{"formula": "the gas-phase reaction BH2F → BH2 + F", "xc": "a collision-limit estimate on ωB97M(2)//PBE0-D3(BJ)", "remark": "not checked against measurements", "upper-bound log10 k(p→∞) at 200 °C, with k in s⁻¹": -60.9, "upper-bound log10 k(p→∞) at 300 °C, with k in s⁻¹": -47.3, "upper-bound log10 k(p→∞) at 400 °C, with k in s⁻¹": -37.7}
{"formula": "gas-phase reaction [AgEt]2 → 2 AgEt", "xc": "a collision-limit estimate on ωB97M-V//PBE0-D3(BJ)", "remark": "not checked against measurements", "upper-bound log10 k(p→∞) at 200 °C, with k in s⁻¹": 9.0, "upper-bound log10 k(p→∞) at 300 °C, with k in s⁻¹": 10.5, "upper-bound log10 k(p→∞) at 400 °C, with k in s⁻¹": 11.5}
{"formula": "gas-phase reaction NHBr2 → NBr2 + H", "xc": "a collision-limit estimate on CCSD(T)//PBE0-D3(BJ)", "remark": "not checked against measurements", "upper-bound log10 k(p→∞) at 200 °C, with k in s⁻¹": -21.8, "upper-bound log10 k(p→∞) at 300 °C, with k in s⁻¹": -15.1, "upper-bound log10 k(p→∞) at 400 °C, with k in s⁻¹": -10.4}
{"formula": "gas-phase reaction RuCpMe(CO)2 → RuCpMe(CO) + CO", "xc": "a collision-limit estimate on PBE0-D3(BJ)", "remark": "not checked against measurements", "upper-bound log10 k(p→∞) at 200 °C, with k in s⁻¹": -5.9, "upper-bound log10 k(p→∞) at 300 °C, with k in s⁻¹": -1.6, "upper-bound log10 k(p→∞) at 400 °C, with k in s⁻¹": 1.4}